Simulation summary

CuSc₂Sb₄ in P4̄m2 was studied in r2SCAN, where its real part of the dielectric function at 633 nm equals 2.4 and its absorptive part ε2 of the complex permittivity for 633 nm light equals 20.
Within r2SCAN, UFe5Sn in Pnma is found to have a per-atom electron population of the occupied Sn(5s) states of 1.3, a centroid of the occupied Sn 5s PDOS (EF = 0) of -8.17 eV, a per-atom electron population of the occupied Sn(5p) states of 3.0 and a centroid of the occupied Sn 5p PDOS (EF = 0) of -3.40 eV.
CaNi2Zn2 in I4/mmm was studied in r2SCAN, where its rigidity modulus equals 27.9 GPa, its E equals 75.5 GPa, its lateral contraction ratio ν equals 0.35, its crystallographic density Dx equals 5.90 g/cc, its incompressibility K equals 84.4 GPa and its universal anisotropy index (5G_V/GR + KV/KR − 6) equals 0.43.
Bi₂Sc₂Ba in I4/mmm was studied in r2SCAN+rVV10, where its calculated band gap equals 0.00 eV.
Within r2SCAN, VLa₃N₅ in I4/mcm is found to have a DOS at the Fermi level of 0.38 per eV per atom.
Within r2SCAN+rVV10, AlCa₃P₃ in P1̄ is found to have an electron effective mass at 22° from [11̄0] of 0.65 m_0, an electron effective mass at 16° from [110] of 0.92 m_0 and an effective electron mass at 2° to the c direction of 1.4 m_0.
Pd₄La₃ in R3̄ was studied in r2SCAN, where its avg. Bader vol. (La) equals 21.8 Å^3 and its avg. Bader vol. (Pd) equals 24.8 Å^3.
CdSb2O6 in P-31m was studied in r2SCAN, where its Pugh's ratio B/G equals 2.36, its longitudinal wave speed cL equals 5.57 km s⁻¹, its vt equals 2.89 km s⁻¹, its average sound velocity equals 3.24 km s⁻¹, its Debye characteristic temperature equals 412 K and its κ_min equals 1.2 W/mK.
SrBa₂Ge₁₂O₂₇ in C2 was studied in r2SCAN, where its Vzz(Ba) equals 15.9 ×10²¹ V/m², its electric field gradient asymmetry η at the barium nucleus equals 0.60, its magnitude of CQ(Ba) equals 90.9 MHz, its highest pure quadrupole resonance frequency of barium equals 48.1 MHz, its Vzz(Sr) equals 7.99 ×10²¹ V/m² and its electric field gradient asymmetry η at the strontium nucleus equals 0.67.
Within r2SCAN, Rh₄WTi₅ in P4/mmm is found to have a reflectance dip wavelength of 460 nm and a dip reflectivity R_dip of 46 %.
InCu₄Sc in F4̄3m was studied in r2SCAN, where its 11 component of the elastic stiffness tensor in Voigt notation equals 204 GPa, its 12 component of the elastic stiffness tensor in Voigt notation equals 89.9 GPa and its 44 component of the elastic stiffness tensor in Voigt notation equals 76.1 GPa.
CdLaNaCl₆ in P3̄1c was studied in r2SCAN+rVV10, where its per-atom electron population of the occupied La(5d) states equals 1.5, its per-atom electron population of the occupied La(4f) states equals 0.2, its occupied La 4f band center relative to the valence band maximum equals -0.70 eV, its per-atom electron population of the occupied Cd(4d) states equals 10, its occupied Cd 4d band center relative to the valence band maximum equals -6.23 eV and its per-atom electron population of the occupied Cl(3p) states equals 5.6.
MgFeSiO4 in Pnma was studied in r2SCAN+U, where its ΔE to next VB (same spin) equals 0.00 eV.
Within r2SCAN+rVV10, InLa₄Te₂Se in P2/m is found to have a formation energy from the elements of -1.62 eV atom⁻¹.
Within r2SCAN, Sn₂CoLa₆ in Fm3̄m is found to have a formation energy from the elements of -0.52 eV atom⁻¹.
Within r2SCAN, PtNi₂ in Cm is found to have a formation energy from the elements of -0.02 eV atom⁻¹.
Ta3WS8 in Imm2 was studied in HSE06, where its largest magnitude of the magnetisation integrated over one Ta-centred atomic sphere equals 0.37 μ_B.
Within r2SCAN+rVV10, RuCa₄ in Ibam is found to have an ε″ (interband, 3 eV) of 4.7 and an ε″ (interband, 5 eV) of 2.5.
Within r2SCAN, Ga₂Pt₂ScCa in P3̄m1 is found to have a real part of the dielectric function at 633 nm of -2.2 and an absorptive part ε2 of the complex permittivity for 633 nm light of 10.
Mn3O2F4 in P21/c was studied in r2SCAN+U, where its Vzz(O) equals -10.5 ×10²¹ V/m², its electric field gradient asymmetry η at the oxygen nucleus equals 0.28, its magnitude of CQ(O) equals 6.53 MHz and its highest pure quadrupole resonance frequency of oxygen equals 1.93 MHz.
Y₆Te₃Se₂ in R3̄m was studied in r2SCAN+rVV10, where its rigidity modulus equals 34.0 GPa, its E equals 87.4 GPa, its lateral contraction ratio ν equals 0.29, its crystallographic density Dx equals 5.82 g/cc, its incompressibility K equals 67.7 GPa and its universal anisotropy index (5G_V/GR + KV/KR − 6) equals 2.0.
InZnAu₄Cu₂ in R3̄m was studied in r2SCAN, where its DOS at the Fermi level equals 0.27 per eV per atom.
Within r2SCAN, AuYbSi in Imm2 is found to have a ratio of absorption cross-section to particle volume for a small sphere suspended in water at wavelengths of 400 to 700 nm of 14 μm²/μm³ and a ratio of absorption cross-section to particle volume for a small sphere suspended in water at wavelengths of 700 to 1350 nm of 7.5 μm²/μm³.
SnSbF₅ in Cc was studied in r2SCAN, where its rigidity modulus equals 9.8 GPa, its E equals 23.9 GPa, its lateral contraction ratio ν equals 0.22, its crystallographic density Dx equals 4.68 g/cc, its incompressibility K equals 12.1 GPa and its universal anisotropy index (5G_V/GR + KV/KR − 6) equals 2.8.
Within r2SCAN, NpEuO₃ in Pnma is found to have a me* of 1.80 m_0.
RhNiLa₄ in P2₁/m was studied in r2SCAN, where its ε″ (interband, 0.5 eV) equals 90, its ε″ (interband, 0.75 eV) equals 60, its ε″ (interband, 1 eV) equals 39, its ε″ (interband, 1.25 eV) equals 31, its ε″ (interband, 1.5 eV) equals 24 and its ε″ (interband, 2 eV) equals 17.
Within r2SCAN, Al₃ZnZr₁₂ in P4/mmm is found to have an unscreened Drude plasma frequency ħω_p of 3.27 eV, a lowest bulk plasmon energy of 16.11 eV, a −ε1/ε2 at 633 nm of 0.07, a solar absorptance of an opaque sample of 38 %, a VLT (10 nm film) of 20 % and a bandwidth of hyperbolic dispersion of 0.00 eV.
Within r2SCAN+rVV10, ZnBa in P6₃/mmc is found to have a rigidity modulus of 5.2 GPa, an E of 13.8 GPa, a lateral contraction ratio ν of 0.33, a crystallographic density Dx of 4.32 g/cc, an incompressibility K of 11.3 GPa and a universal anisotropy index (5G_V/GR + KV/KR − 6) of 1.4.
Within HSE06, CoMgAs₂O₇ in P2₁/c is found to have a calculated minimum direct band gap of 4.04 eV.
PdMgCuF₆ in P4₂nm was studied in r2SCAN+U, where its magnitude of CQ(Mg) equals 4.72 MHz and its highest pure quadrupole resonance frequency of magnesium equals 1.28 MHz.
Within r2SCAN, Zn₁₆PdZr₂ in R3m is found to have a B0 of 116 GPa.
Within r2SCAN, SnRhAgS₃ in Cmcm is found to have a shortest Rh–S distance of 2.38 angstrom, a shortest Ag–S distance of 2.48 angstrom and a shortest Sn–S distance of 2.57 angstrom.